Computed values

Compound & Space group & Case & Theory & Remark & γ$_{surf}$ [J/m^2] \\
\hline
MnNb$_{36}$Si$_{23}$(101) slab & Pmm2, #25 & no spin & DFT-PBEsol & - & 2.56 \\
Fe2TiO5 & C2/c & (10-1) surface & DFT-r2SCAN & - & 0.96 \\
In$_{2}$Ru(111) slab & P4/mmm, #123 & - & DFT-r2SCAN & - & 1.19 \\
ordered K$_{1.5}$Na$_{0.5}$Se(10$\bar{1}$) slab & P2$_{1}$/m, #11 & - & r2SCAN+rVV10 & - & 0.39 \\
AlFeSc(100) slab & Amm2, #38 & - & DFT-r2SCAN & - & 1.64 \\
CrTaO4 & I41md & (110) surface & DFT-r2SCAN & - & 1.45 \\
Hg2InBi5 & Cm & (111) surface & r2SCAN+rVV10 & - & 0.43 \\
Ba$_{6}$O$_{8}$Th(111) slab & Fm$\bar{3}$m, #225 & - & DFT-r2SCAN & - & 0.69 \\
Nb2FeCo3 & P63/mmc & (10-11) surface & DFT-r2SCAN & - & 2.71 \\
MnMo$_{17}$N$_{36}$(111) slab & Cm, #8 & - & DFT-r2SCAN & may be polar & 2.24 \\
Nb4WSi3 & I4/mcm & (112) surface & DFT-r2SCAN & - & 2.56 \\
La$_{3}$MgN(100) slab & Pm$\bar{3}$m, #221 & - & r2SCAN+rVV10 & - & 0.87 \\
LiV2N3 & Cmcm & (001) surface & DFT-PBEsol & - & 0.67 \\
Ge$_{2}$LaPt$_{2}$Sc(10$\bar{1}$3) slab & P$\bar{3}$m1, #164 & - & DFT-r2SCAN & - & 1.27 \\
Sr$_{2}$Te(10$\bar{1}$4) slab & R$\bar{3}$m, #166 & - & r2SCAN+rVV10 & - & 0.40 \\
BaOTeZn(21$\bar{3}$0) slab & P6$_{3}$mc, #186 & - & r2SCAN+rVV10 & - & 0.55 \\
MoRu$_{3}$(10$\bar{1}$1) slab & P$\bar{6}$m2, #187 & - & DFT (LDA) & - & 3.36 \\
PtScSi(210) slab & Pnma, #62 & - & DFT-r2SCAN & - & 1.67 \\
Ba$_{2}$NiSn$_{6}$(011) slab & Amm2, #38 & no spin & DFT-r2SCAN & - & 0.54 \\
Ca2CrWO6 & P21/c & (010) surface & DFT-r2SCAN & - & 1.13 \\
CuPdS$_{2}$(20$\bar{1}$) slab & C2/m, #12 & - & DFT-r2SCAN & - & 0.38 \\
defect chalcopyrite ZnGa2S4 & I-4 & (100) surface & DFT-r2SCAN & - & 0.62 \\
CdN$_{2}$Ti$_{3}$(0001) slab & P6$_{3}$/mmc, #194 & - & DFT-r2SCAN & - & 1.64 \\
AgCu$_{2}$Pd$_{2}$Y(011) slab & Imm2, #44 & - & DFT-r2SCAN & - & 1.44 \\
CrGeO2 & R-3m & (001) surface & DFT-r2SCAN & - & 0.73 \\
Al$_{31}$Co(221) slab & Pm$\bar{3}$m, #221 & no spin & DFT-r2SCAN & - & 1.07 \\
Ga$_{4}$In$_{2}$O$_{9}$(01$\bar{1}$1) slab & P$\bar{3}$c1, #165 & - & DFT-PBEsol & - & 1.28 \\
Fe$_{4}$Ni$_{5}$(001) slab & I4/mmm, #139 & - & DFT-r2SCAN & - & 2.40 \\
F$_{8}$O$_{40}$STi$_{8}$Tl$_{8}$W$_{7}$(100) slab & C2, #5 & - & DFT-r2SCAN & perhaps lowered by a distortion & 0.64 \\
Fe$_{11}$Ru$_{5}$(211) slab & P4/mmm, #123 & - & DFT-r2SCAN & - & 2.72 \\
ordered In$_{0.5}$Al$_{0.5}$N(120) slab & Pmc2$_{1}$, #26 & - & DFT-r2SCAN & - & 1.81 \\
O$_{5}$TeY$_{2}$(100) slab & P2$_{1}$/c, #14 & - & DFT-r2SCAN & - & 0.55 \\